hexagonal NbB₂ in P6/mmm, vacancy-assisted scandium migration, on Nb's site, paired with a vacancy of Nb
functional: optB86b-vdW on r2SCAN geometries
remark: not checked against measurements; activation energies built on it missed their lab check
migration barrier (within the (001) plane): 6.13 eV
upper bound on the migration barrier (in all three dimensions): 8.70 eV
top of the highest hop in which the guest moves (above the lowest guest-vacancy pair): 5.25 eV

HfO2 in Pca21, Si on Hf's site next to Si on Hf's site, charge -1, spin 1/2, about C1 symmetry, nucleus: Si with 6 O at 1.79 to 1.87 Å, part of the defect, 3.12 Å from the atom with the most spin
functional: PBEsol on HSE06 geometries
remark: this charge is never the stable one; the electron may be partly the host's own
net spin on the atom (in its Voronoi cell): 0.012 electrons

interstitial Fe solute atom in organically modified silicate glass (SiCOH) with two methyl groups to every three Si, charge +1, Fermi level at mid-gap, mean over cells' lowest sites
functional: PBEsol on r2SCAN geometries
remark: not checked against measurements; the glass is a bond-switching model; an electronic state is unsure
solution energy (against bulk Fe): 3.79 eV
solution energy (against a free Fe atom): -1.87 eV

bilayer of BiTeI (Te-Bi-I from the bottom) in AbC BaC stacking, sites lettered from the bottom, anions in capitals
functional: r2SCAN+rVV10
interlayer spacing between the facing atomic planes: 3.310 Å
interlayer shear mode of rigid layers: 11.2 cm-1
interlayer breathing mode of rigid layers: 20.4 cm-1

the aqueous equilibrium [V(H2O)6]³⁺ + C2H6O7P2²⁻ ⇌ [V(C2H6O7P2)(H2O)4]⁺ + 2 H2O, ligand, in any protonation state: 1-hydroxyethane-1,1-diphosphonate
functional: PBE0-D3(BJ)/SMD//B3LYP-D4 with no outer waters
remark: the same calculation in ωB97M-V/SMD missed its lab check; the method's mean absolute error on like measurements is 10.0 log units
log10 of the binding constant at 25 °C: 27.1

Y_Mo with adjacent adsorbed H in monolayer 2H-MoS₂ without substrate
functional: rev-vdW-DF2
remark: the same atoms are lower as another defect; such values missed their lab check
transition level above valence band (+1/0): -0.16 eV
transition level below conduction band (+1/0): 1.89 eV
transition level relative to the vacuum level (+1/0): -6.32 eV
transition level above valence band (0/-1): 0.83 eV
transition level below conduction band (0/-1): 0.90 eV
transition level relative to the vacuum level (0/-1): -5.33 eV

orthorhombic Ru₂Si in Pnma, suspended 0.61 nm diameter [010]-oriented nanowire, 9 atoms per repeat, as Ru6Si3, 300 K, current along the wire
functional: r²SCAN
remark: not checked against measurements; magnetic here, unlike the bulk, perhaps spuriously; a lower magnetic state may have been missed
ballistic conductance: 2.09 G₀
ballistic conductance per cross-sectional area: 0.555 ×10¹⁵ S/m²
ratio to the bulk's ballistic conductance per area: 0.736
ratio to the bulk's conductivity (at the same constant relaxation time): 0.925
share of the ballistic conductance in the majority spin channel: 52 %

Si(110) covered with hydrogen except at the reacting site, band of the bend of SiH bonded to three Si (mixed with the bend of SiH bonded to Ge and two Si; 4 modes per cell) beside the reacting site before the step SiH2Cl2(g) → SiH2Cl* + Cl* (at two bonded surface atoms (bare Si and bare Ge)), 1.3 nm² cell
functional: GGA-PBEsol
harmonic wavenumber (intensity-weighted mean): 588 cm-1

polar orthorhombic (Pca21) ZrO₂, (011) film at -3% biaxial strain, uniform polarization reversal with oxygen crossing the cation planes, through Pbcm
functional: r2SCAN+rVV10
volume per cation site (at the transition state): 32.25 Å³
computed band gap (at the transition state): 4.61 eV

zinc-blende GaAs, substitutional silver on the gallium site, charge -2, atom: As with 3 Ga at 2.40 Å and 1 Ag at 2.51 Å, 2.5 Å from the defect
functional: HSE06 ΔSCF on r2SCAN geometries
remark: such values missed their lab check; one k-point can split like atoms by about 0.3 eV
core-level As 3d binding-energy shift (relative to the perfect crystal): -1.02 eV

Ru(0001), with a quarter layer of O in hcp hollows (2×2), N atom (bonded to 2 C and Hf; N-C 1.40 to 1.46 Å, N-Hf 2.11 Å; one of 3 alike) of intact adsorbed Hf(NEt2)4, coverage 0.57 per nm²
functional: r2SCAN ΔSCF on r2SCAN+rVV10 geometries
remark: its lab check passed, but had no case like this
core-level N 1s binding energy (from the Fermi level, calibrated to one measured line): 397.22 eV

α-cristobalite SiO2(101) with 4.9 F per nm², etch step (*O)SiF3 + Cl(g) → *O• + SiClF3(g) (Cl• breaking the last Si-O back bond, from the Si side; once the site has reacted with 2 HF), 1.63 nm² cell
functional: HSE06-D3(BJ)//r2SCAN+rVV10
remark: not checked against measurements; without the halogen atom's spin-orbit coupling
adsorption energy before reaction (negative if bound): -0.17 eV
reaction energy (from the separated reactants to the separated products): 1.35 eV
reaction energy (from the separated reactants to the adsorbed products, before desorption): 0.97 eV

Au in Fm-3m, interstitial H at the 1/2⟨110⟩ edge dislocation, Burgers vector 1/2⟨110⟩, line along ⟨112⟩, glide plane (111), one defect per 10.0 Å of line
functional: GGA-PBEsol
distance from H to its nearest atom (at the core): 1.85 Å
Löwdin charge of H (at the core): -0.21 e
distance of its best site from the core's centre: 4.8 Å
excess Voronoi volume of its best site in the clean core: 2.4 %

WCl₆(ads) → WCl₅(ads) + Cl(ads) on Si-terminated tetragonal WSi₂(112), CH₃-precovered at 4.8 nm⁻², 1.24 nm² cell
functional: rev-vdW-DF2
remark: this method missed its lab check on clean surfaces' barriers; an adsorbed state may be short-lived; the barrier may be too high, as the path starts above the reactants' lowest state; the layer rearranges into a higher form than its reference, and a lower one may exist
reverse activation barrier from the separately adsorbed products: 0.41 eV

aqueous cleavage of the Si-F bond of Si(SiH3)3-F (a cluster model of silicon after a halogen's etch) by HO2⁻ (keeping its O-O bond), 3 further explicit waters, etchant at 1 mol/L, an alternative to the lowest path found, associative path
functional: r2SCAN-D4/SMD//B3LYP-D4
remark: this method missed its lab check; rough, as a constrained structure stands in for a saddle
Gibbs energy barrier at 25 °C (largest rise from the reactants or any minimum reached first): 29.1 kJ/mol

amorphous In-Zn-O with In:Zn = 2:1, O atom (bonded to 2 In and 2 Zn; 2.78 Å from the defect) at an O vacancy holding one H (charge +1; as H on metal; the missing O was bonded to 4 In and 1 Zn; nearest metals Zn at 2.1 Å, In at 2.3 Å, In at 2.3 Å, In at 2.5 Å and In at 2.7 Å)
functional: LAK on r2SCAN geometries
remark: such values missed their lab check; a learned potential made the glass
quadrupole coupling C_Q of ¹⁷O: 2.14 MHz

the gas-phase oxidative addition RhCp(CO) + HF → RhHCpF(CO)
functional: ωB97X-D3(BJ)
Hirshfeld charge on the Rh in the first reactant: 0.22 e
F-H distance (reacting bond in the second reactant): 0.93 Å
F-H Mayer bond order (reacting bond in the second reactant): 0.97
Hirshfeld charge on the F in the second reactant: -0.22 e

WSe₂, lattice W atom given an initial recoil energy, 2H polytype, bonded to 6 Se, 150-atom cell at 0 K, at r2SCAN+rVV10's lattice, kicked along [0.69 0.31 -1 -0.51], 31° from pointing at a bonded neighbour, on a line that passes 1.3 Å from the Se atom 2.2 Å ahead, one trajectory after a recoil of 27.1 eV
functional: PBEsol on r2SCAN geometries
remark: not checked against measurements
energy stored in the relaxed damage: 9.04 eV

hydroxylated rutile SnO2(110), with 4.7 terminal OH and 4.7 bridging OH per nm², reaction OH* + H2S → SH* + H2O (surface group's replacement), 1.29 nm² cell
functional: rev-vdW-DF2//r2SCAN+rVV10
remark: not checked against measurements; sensitive to the slab's thickness
adsorption energy before reaction (negative if bound): -0.36 eV
reaction energy (from the separated reactants to the separated products): -0.14 eV
reaction energy (from the separated reactants to the adsorbed products, before desorption): -0.39 eV
desorption energy of the gaseous product: 0.25 eV

cubic C in Fd-3m, substitutional germanium atom complexed with a native carbon interstitial, charge -1, spin 1/2, about Cs symmetry, nucleus: C with 3 C at 1.40 to 1.44 Å and 1 Ge at 1.81 Å, 1.4 Å from the atom with the most spin
functional: r2SCAN on HSE06 geometries
remark: in a test radical the isotropic part was over 25% off the all-electron value
isotropic ¹³C hyperfine coupling a: -29.7 MHz
axial ¹³C hyperfine coupling b (A∥ = a + 2b): -1.25 MHz

F at an N vacancy near the interface of hexagonal BN with monolayer MoS₂, 1.8 Å into the h-BN from interface 1
functional: HSE06+D3(BJ)
remark: one site in one model; includes a wider rearrangement of the stack; its depth differs with its charge; not checked against measurements
binding energy (positive if bound) relative to a free F atom (Fermi level at the CBM of monolayer MoS2): 5.27 eV

α-Al₂O₃(0001) (hydroxylated, bridging OH: 15.3 nm⁻²), loss peak (mostly the O-H stretch of weakly hydrogen-bonded OH bonded to two Al) in the infrared difference spectrum (after less before, reacting groups only, field normal to the surface, 20 cm-1 line width) of the step O-H* + (O)2MoF4* → (O)3MoF3* + HF (earlier: MoF6 binds at O-H and loses F as HF, then the grafted group loses F as HF to another O-H), 1.4 nm² cell
functional: r2SCAN+rVV10
remark: such values missed their lab check in r2SCAN+rVV10; the product may have lower forms
harmonic wavenumber: 3806 cm-1

cubic Sc2O3 in Ia-3, Ag migration by the interstitial mechanism, path: the lowest for long-range travel, charge +1
functional: GGA-PBEsol
remark: a rival form or path lies close; not checked against measurements
lowest principal value of the saddle's elastic dipole less the ground state's orientation average (positive if it expands the crystal): -1.6 eV
middle principal value of the saddle's elastic dipole less the ground state's orientation average (positive if it expands the crystal): 5.3 eV
highest principal value of the saddle's elastic dipole less the ground state's orientation average (positive if it expands the crystal): 8.9 eV

reaction Co(tmeda)Cl2* → Co(CH3N(CH2)CH2CH2N(CH3)CH3)Cl2* + H* on Si-terminated CoSi2(111), tmeda: tetramethylethylenediamine
functional: optB88-vdW//rev-vdW-DF2
remark: the same calculation in rev-vdW-DF2 missed its lab check; the barrier may be far too high, as the path may not begin at the reactant's lowest pose
activation barrier from the adsorbed reactant: 1.40 eV